Simulation summary

We ran r2SCAN on HSE06 geometries on Co on Si's site in 4H-SiC in P63mc (4H polytype, charge -1, spin 2, on the hexagonal site of Si, about Cs symmetry, nucleus: Co with 4 C at 1.98 to 2.00 Å, part of the defect and with the most spin) (remark: not checked against measurements; the ground state is unsure; rough, as it's sensitive to the k-mesh) and found that its quadrupole coupling eQVzz/h of ⁵⁹Co is 163 MHz.
When an O atom (bonded to 1 H at 0.97 Å, 1 Zn at 2.03 Å and 2 In at 2.12 to 2.33 Å; bonded to the added H; 5.4 Å into the amorphous InGaZnO4 from the interface) at Al on Ga's site with added H (charge +1; 6.1 Å into the amorphous InGaZnO4 from the interface) in a stack of amorphous HfO2 on amorphous InGaZnO4 is calculated with PBEsol ΔSCF on HSE06 geometries (remark: atoms' shifts narrowly missed their lab check; one small model of the interface), the core-level O 1s binding-energy shift (relative to the same atom without the defect) is 2.37 eV, the initial-state part of the O 1s shift (relative to the same atom without the defect) is 1.63 eV and the final-state (screening) part of the O 1s shift (relative to the same atom without the defect) is 0.74 eV.
We ran harmonic transition-state theory on RPBE//rev-vdW-DF2 on loss of one Cl atom from adsorbed SiClCH3 to the surface, forming SiCH3* and Cl*, on Si-terminated TaSi2(10-12) and found that its log10 of the forward rate constant in s⁻¹ (200 °C) is 7.2, its log10 of the forward rate constant in s⁻¹ (300 °C) is 8.2, its log10 of the forward rate constant in s⁻¹ (400 °C) is 8.8 and its log10 of the backward rate constant in s⁻¹ (300 °C, per site at unit coverages) is 3.9.
We ran transition-state theory on ωB97M-V//r2SCAN+rVV10 on the reaction [C4H11O3Si]* + Ru(tmm)(CO)3 → [C4H11O3Si]Ru(tmm)(CO)2* + CO (Ru(tmm)(CO)3 = tricarbonyl(trimethylenemethane)ruthenium) at a full inhibitor layer of butyltrihydroxysilane (bound by Si(nBu)(OH)3 → SiC4H11O3* + H*; 2.8 per nm²), less one molecule per cell, on methylated amorphous SiO2 with 2.8 Si-CH3/nm² and 1.4 OH/nm² (model of SiOCH) (1.45 nm² periodic slab, gas held at 10 Pa) (remark: not checked against measurements; one patch of a glass that a learned potential made; the slab may have a lower form; with estimated vibrations) and found that its log10 of the rate constant of desorption of the gaseous product in s⁻¹ (250 °C) is 13.0.
We ran scalar-relativistic r2SCAN on a free pair of neutral fluorine and aluminum atoms (best candidate found for the electronic ground state) and found that its energy of the next electron configuration found above the lowest (0.1 Å apart) is 0.33 eV and its energy of the next electron configuration found above the lowest (0.8 Å apart) is 0.67 eV.
When a surface N atom (bonded to 2 H, and to Mo of the adsorbate; donating 2 H bonds to N; 1.0 Å above the adsorbate-free surface's top heavy atom) beside reacted MoF6 (split into F5H2MoN (with NH2 from the slab, with no bond to the surface) and F (on Si)) on (0001) surface of β-Si3N4 with NH2 and NH coverages of 6.0 and 6.0 nm⁻² (adsorbate coverage of 0.67 per nm²) is calculated with PBEsol ΔSCF on r2SCAN+rVV10 geometries (remark: its lab check passed, but had no case like this; other products may be lower; less sure, as electrons probably drifted into a level that the hole pulls down), the core-level N 1s binding energy (from the vacuum level of the adsorbate-free surface, calibrated to one measured line) is 402.00 eV and the core-level N 1s binding-energy shift (relative to the substrate's own line) is 1.45 eV.
When Ru(C2H4)Cl3(ads) on RuAl(100) with Al termination is calculated with rev-vdW-DF2 (remark: the program warned about an electronic state), the shortest bond from adsorbate Ru to surface Al is 2.46 Å, the shortest bond from adsorbate Cl to surface Al is 2.26 Å, the longest Ru-C bond length within the adsorbate is 2.14 Å, the C-C bond length within the adsorbate is 1.45 Å and the longest Ru-Cl bond length within the adsorbate is 2.59 Å.
When the aqueous cleavage of the Si-O bond of Si(OH)2F-OSi(OH)3 (a cluster model of SiO2) by water (3 further explicit waters, in pure water, associative path) is calculated with ωB97M-V/SMD//B3LYP-D4 (remark: this method missed its lab check; in ωB97M-V/SMD it lies below a neighboring minimum, so is no barrier from that side), the Gibbs energy of the second transition state relative to the separated reactants (H transfer, 25 °C) is 41.7 kJ/mol and the Gibbs energy of the third transition state relative to the separated reactants (H transfer, 25 °C) is 48.1 kJ/mol.
We ran PW6B95-D3(BJ)//ωB97X-D3(BJ) on the product complex (PC) for the ligand exchange RhCl3(g) + AlH3(g) → RhHCl2(g) + AlH2Cl(g) (total electron spin 0) (remark: not checked against measurements; a ground state's spin is unsure) and found that its enthalpy at 298 K relative to the separated reactants is -453.6 kJ/mol.
When La on Hf's site next to a vacancy of O in monoclinic HfO2 in P21/c (charge +2, spin 1/2, on the O site with 3 Hf at a mean 2.08 Å, about C1 symmetry) is calculated with HSE06 hybrid DFT, the net spin on all the Hf atoms is -0.04 electrons, the net spin on all the La atoms is 0.00 electrons and the net spin on all the O atoms is 1.04 electrons.
When the decomposition of surface-bound CH3Br to surface-bound CH3 and bromine adatom on Mo(110) is calculated with harmonic transition-state theory on rev-vdW-DF2 (remark: this method missed its lab check on barriers), the log10 of the forward rate constant in s⁻¹ (200 °C) is 9.8, the log10 of the forward rate constant in s⁻¹ (300 °C) is 10.4, the log10 of the forward rate constant in s⁻¹ (400 °C) is 10.8, the log10 of the backward rate constant in s⁻¹ (300 °C, per site at unit coverages) is -10.3 and the log10 of the reaction probability per collision from the gas (300 °C) is 0.0.
We ran r2SCAN+rVV10 on V_S near the h-BN/1L-MoS2 interface (1.5 Å into the monolayer MoS2 from interface 1, total charge +1, reaction: H in the S vacancy → the vacancy + H on a nearby anion) (remark: one path at one site in one model; may include a change elsewhere in the stack; not checked against measurements) and found that its forward barrier is 1.68 eV, its reverse barrier is 1.13 eV and its reaction energy (final less initial state) is 0.55 eV.
When the reaction SiH4(g) + Cl* → H* + SiH3Cl(g) (exchange with a surface group; the two bonds swap partners) at a surface Si atom on Cl-covered Si(001)-2×1, strained by −3.0% in its plane (2.22 nm² cell) is calculated with ωB97M-V//r2SCAN+rVV10 (remark: not checked against measurements), the activation barrier (from the adsorbed state) is 1.75 eV, the transition-state energy (relative to the separated reactants) is 1.62 eV and the reverse barrier (from the adsorbed products) is 1.49 eV.
When the reaction Co(CH3C(O)CHC(CH2)O)* → Co* + CH3C(O)CHC(CH2)O* on Si-terminated CoSi2(111) is calculated with rev-vdW-DF2 (remark: the saddle has no imaginary mode on a rigid slab; the surface itself rearranges; the barrier may be too low, as DFT didn't follow the whole path), the Co-O distance in the transition state (breaking bond) is 2.92 Å, the net Bader charge on the adsorbate in the transition state is -2.13 e and the zero-point correction to the forward barrier is 0.01 eV.
We ran PBEsol on r2SCAN+rVV10 geometries on an unsupported (010) nanosheet comprising 6 cationic layers of antipolar Pbca-ZrO2 (orientation referred to a 10.1 Å × 5.3 Å × 5.1 Å cell, in-plane strain εxx = εyy = +3%, uncovered faces) (remark: not checked against measurements; it may have no barrier to the lower form; only metastable) and found that its surface energy (mean of both faces, relative to the equally strained crystal) is 1.26 J/m², its energy relative to the bulk monoclinic (P21/c) phase without strain is 479.7 meV per cation and its magnitude of the difference between its faces' vacuum levels is 0.00 eV.
When an O atom (bonded to 3 In; to 3 In and 1 Ga without the defect; 3.03 Å from the defect) at an O vacancy (charge +2; the missing O was bonded to 3 In; nearest metals In at 2.6 Å, In at 2.6 Å, In at 2.7 Å, In at 3.1 Å and In at 3.5 Å) in amorphous In-Ga-Zn oxide (In:Ga:Zn = 3:1:1) is calculated with r2SCAN meta-GGA (remark: not checked against measurements; a learned potential made the glass; without the cell's charged background, about 0.2 eV higher per unit of positive charge; with the core hole its sign may differ), the initial-state O 1s binding-energy shift (relative to its element's mean in the defect-free film) is 0.47 eV and the initial-state O 1s binding-energy shift (relative to the same atom without the defect) is 0.24 eV.